DFT results

According to r2SCAN ΔSCF on r2SCAN+rVV10 geometries, a surface Al atom (bonded to 3 N, and to N of the adsorbate; level with the adsorbate-free surface's top heavy atom; one of 2 alike) beside reacted HfCp(NMe2)3 (split into C9H17HfN2 (on Al and N) and C2H6N (on Al)) on clean AlN(10-10) (surface coverage 0.59 nm⁻²) (remark: its lab check passed, but had no case like this; its calibration, in a metal, may not carry over; other products may be lower) has a core-level Al 2p3/2 binding energy (from the vacuum level of the adsorbate-free surface, calibrated to one measured line) of 78.16 eV. According to r2SCAN ΔSCF on r2SCAN+rVV10 geometries, an Al atom (bonded to 3 Cl, and to O of the surface) of intact adsorbed AlCl3 on (0001) face of beta-Si3N4 bearing 6.0 OH and 6.0 NH species per square nanometre (surface coverage 0.67 nm⁻²) (remark: its lab check passed, but had no case like this; the surface is metastable, as it has a lower form; its calibration, in a metal, may not carry over; a bond of the surface opens) has a core-level Al 2p3/2 binding energy (from the vacuum level of the adsorbate-free surface, calibrated to one measured line) of 80.36 eV. According to PBEsol ΔSCF on r2SCAN+rVV10 geometries, a surface Al atom (bonded to 7 Al, and to O of the adsorbate; 0.2 Å above the adsorbate-free surface's top heavy atom; one of 2 alike) beside intact adsorbed CO2 on adsorbate-free Al(111) (surface coverage 0.91 nm⁻²) (remark: its lab check passed, but had no case like this; at best metastable, as a reacted form is lower) has a core-level Al 2p3/2 binding energy (from the Fermi level, calibrated to one measured line) of 73.06 eV and a core-level Al 2p3/2 binding-energy shift (relative to the substrate's own line) of 0.42 eV. According to PBEsol ΔSCF on r2SCAN+rVV10 geometries, a surface Al atom (bonded to 3 O and 2 Cl; 1.9 Å below the adsorbate-free surface's top heavy atom) beside the adsorbed product of the step O-H* + Zr(NMe2)4 → O-Zr(NMe2)3* + HNMe2 on chlorinated α-Al2O3(0001), with 5.1 terminal Cl and 5.1 bridging OH per nm² (surface coverage 0.73 nm⁻²) (remark: its lab check passed, but had no case like this; its calibration, in a metal, may not carry over; the product may have lower forms) has a core-level Al 2p3/2 binding energy (from the vacuum level of the adsorbate-free surface, calibrated to one measured line) of 81.03 eV.